Crystal & Symmetry & Method & Absorption cross section per unit volume of a small sphere in water from 400 to 700 nm [μm²/μm³] & Absorption cross section per unit volume of a small sphere in water from 700 to 1350 nm [μm²/μm³] \\
\hline
Ca3Cu2Ge4 & C2/m & DFT-r2SCAN & 12 & 7.0 \\
Ca2GaBiAs & P2_1/m & r2SCAN+rVV10 & 10 & 3.3 \\